Simulation summary

* P42/nmc-phase HfO2 whose cation sites are 18.8% Yb and whose O sites are 4.69% vacant, the vacancies compensating the dopant, σ = 0, single SQS configuration, Hf26Yb6O61: HSE06 on r2SCAN+rVV10 geometries (remark: not checked against measurements; the tetragonal cell is distorted, and is tetragonal only on average; nearer to cubic than to tetragonal; 4f levels left out) calculated VBM–CBM gap (counting any defect levels) 5.91 eV
* nonpolar layered hexagonal Zn0.67Mg0.33O in which the layers are held flat, sodium substitutes for 4.17% of the cations and 2.08% of the oxygen sites are left empty to compensate, σ = 0, single SQS configuration, Zn30Mg16Na2O47: HSE06 on r2SCAN+rVV10 geometries (remark: this method missed its lab check) calculated VBM–CBM gap (counting any defect levels) 2.82 eV
* tetragonal-phase ZrO2 with space group P42/nmc, coherent with the (101) plane of the polar phase at +2% biaxial strain, in its own most stable orientation: HSE06 on r2SCAN+rVV10 geometries (remark: not checked against measurements) calculated VBM–CBM gap 5.60 eV
* Ce-doped monoclinic Hf0.5Zr0.5O2 (P21/c) with 6.25% of cation sites substituted, epitaxially strained to the (001) plane of the polar phase at -2% biaxial strain, in its own lowest-energy orientation, single Hf15Zr15Ce2O64 SQS: HSE06 on r2SCAN+rVV10 geometries (remark: not checked against measurements) calculated VBM–CBM gap (counting any defect levels) 4.32 eV
* the 180° domain wall on (11-20) in wurtzite CuBr, the armchair inversion boundary: HSE06 on r2SCAN+rVV10 geometries (remark: not checked against measurements; small changes of the gap are unreliable) calculated VBM–CBM gap (of a single domain, on the supercell's k-mesh) 2.20 eV, calculated VBM–CBM gap (with the walls, on the supercell's k-mesh) 2.15 eV, valence band edge relative to the single-domain value -0.07 eV, change in conduction band minimum from the single-domain value -0.11 eV
* In-doped layered hexagonal AlN (50% of cation sites, layers held flat), σ = 0, single SQS configuration, Al24In24N48: HSE06 on r2SCAN+rVV10 geometries (remark: this method missed its lab check) calculated VBM–CBM gap (counting any defect levels) 2.14 eV
* polar orthorhombic (Pca21) Hf0.5Zr0.5O2 with La on 3.12% of the cation sites, Al on 3.12% of the cation sites and compensating vacancies on 1.56% of the O sites, stress-free, one quasi-random Hf15Zr15LaAlO63 cell, uniform polarization reversal with oxygen crossing the cation planes, through Pbcm: HSE06 on r2SCAN+rVV10 geometries calculated VBM–CBM gap (at the transition state) 5.02 eV
* Y-doped wurtzite Al0.67Sc0.33N with Y on 8.33% of cation sites, (0001) thin film under 0% biaxial strain, one quasirandom Al28Sc16Y4N48 supercell: HSE06 on r2SCAN+rVV10 geometries (remark: this method missed its lab check) calculated VBM–CBM gap (counting any defect levels) 4.33 eV
* Sc-doped layered hexagonal AlN (50% of cation sites, layers held flat), in-plane lattice fixed to that of wurtzite (0001) at +1% biaxial strain, one Al24Sc24N48 special quasirandom structure: HSE06 on r2SCAN+rVV10 geometries (remark: this method missed its lab check) calculated VBM–CBM gap (counting any defect levels) 2.07 eV
* Hf0.25Zr0.75O2 in the polar orthorhombic phase (space group Pca2_1, No. 29) with uncompensated V_O on 3.12% of O sites, σ = 0, single SQS configuration, Zr24Hf8O62: hybrid DFT (HSE06) (remark: not checked against measurements) calculated VBM–CBM gap (counting any defect levels) 2.19 eV
* monoclinic (P21/c) ZrO2 with La on 12.5% of the cation sites and Ta on 12.5% of the cation sites, stress-free, one quasi-random Zr24La4Ta4O64 cell: HSE06 on r2SCAN+rVV10 geometries (remark: not checked against measurements) calculated VBM–CBM gap (counting any defect levels) 4.80 eV
* monoclinic Hf0.5Zr0.5O2, space group P21/c, doped with yttrium (6.25% of cation sites) and containing 1.56% compensating oxygen vacancies, epitaxially strained to the (111) plane of the polar phase at +3% biaxial strain, in its own lowest-energy orientation, single Hf15Zr15Y2O63 SQS: DFT-PBEsol (remark: not checked against measurements) calculated VBM–CBM gap (counting any defect levels) 3.76 eV